Ti-Nb-Mo-Co compound TiNbMoCo (space group Imm2, no. 44), (010) slab, 4.3 Å film
functional: r2SCAN
surface energy per unit area: 2.1 J m-2

Ag4CuAl3 (space group P2/m), (110) surface, 12.3 Å film
functional: r2SCAN+D4+SOC
remark: doubtful: it includes the strain energy of another functional's geometry
surface energy per unit area: 1.1 J m-2